When W(110) with 3.5 Cl atoms per nm² coadsorbed with a pre-existing (2×1) half monolayer of O in three-fold hollow sites (surface area of 1.13 nm² per cell) is calculated with r²SCAN+rVV10, the Q_Bader (mean, before modification) of surface W that ends up bonded to 1 added Cl is 0.47 e, the mean net atomic charge (Bader) after modification, surface W with 1 added Cl neighbors is 0.63 e, the avg. length of intact W–O/W–W back bonds, before modification, surface W binding 1 added Cl is 2.606 Å and the mean bond length of the unbroken W–O and W–W backbonds after surface modification (surface W bound to 1 of the added Cl atoms) is 2.614 Å.